DFT results

Crystal & Space group & Case & Method & Remark & Formation energy relative to that of interstitial O next to a vacancy of Ti, vacancy on the 4d Ti site [eV] \\
\hline
hexagonal pentatitanium trisilicide & P6$_3$/mcm & O at a vacancy of Si near Si on Ti's site, substituting one 4d Ti atom & r²SCAN & not checked against measurements; probably only metastable against splitting into two defects & -0.21 \\